Sn8IrCa2 in #123 by r2SCAN -> electronic density of states near the Fermi level (within about 0.4 eV) 0.355 states/eV per atom